First-principles data

[PBEsol] ordered HgS₀.₅Te₀.₅ [No. 156]: V/N = 30.0 Å³ per atom
[PBEsol] Ti2WNiSi4 [Pm], -2.4% biaxial strain in the (001) plane: V/N = 13.5 Å³ per atom
[PBE] TiSiO₄ [No. 51], biaxial ε∥ = +2.25%, (001) plane: elastic strain energy = 5.641 meV/atom, mean in-plane normal stress in the tension-positive convention = 1.966 GPa
[PBEsol] PbCdSeTe [R3m]: minimum optical phonon frequency ω_min at the Γ point (imaginary modes negative) = 60.58 cm-1